* Fe7RhH (Pmm2): r2SCAN meta-GGA formation enthalpy -0.06 eV per atom
* TlKI2 (Cm): r2SCAN meta-GGA calculated density 4.30 g/cc, E_hull (compound itself excluded from the hull) 30 meV per atom, crystal binding energy relative to isolated atoms 2.56 eV per atom
* AgRbF3 (I4/mcm): r2SCAN meta-GGA incompressibility 59 GPa
* Zn4NaAs3 (Amm2): r2SCAN+rVV10 calculated density 5.16 g/cc, crystal binding energy relative to isolated atoms 2.43 eV per atom
* vanadium monoxide (VO) (Pmmn), start: HSE06: DFT (HSE06) HSE06 starting-point band gap for G0W0 3.16 eV
* perovskite CoMgH3: r2SCAN meta-GGA formation enthalpy -0.21 eV per atom
* ThTaN3 (Pm-3m): r2SCAN meta-GGA atomic volume 13.2 Å³/atom
* MnNb4N5 (Pmm2): r2SCAN meta-GGA maximum local magnetic moment 3.85 Bohr magnetons, μ_0M_s 0.00 T, abs((N_↑ − N_↓)/(N_↑ + N_↓)) at E_F 0.0 %, energetic preference for ferromagnetism over the lowest-lying alternative ordering -32 meV per magnetic atom
* potassium hexachlorotantalate(V) (KTaCl6) (I-4): HSE06 hybrid DFT calculated minimum direct band gap 3.97 eV
* LiAgIn2Po4 (I-4): r2SCAN meta-GGA net magnetic moment μ 0.00 Bohr magnetons per atom
* TaHfSe (P4/nmm): r2SCAN+rVV10 calculated density 12.21 g/cc, E_hull (compound itself excluded from the hull) 44 meV per atom, crystal binding energy relative to isolated atoms 6.78 eV per atom, electronic density of states at the Fermi level N(E_F) 0.62 per eV per atom
* NdPb4Sb4 (P3m1): r2SCAN+rVV10 atomic volume 32.8 Å³/atom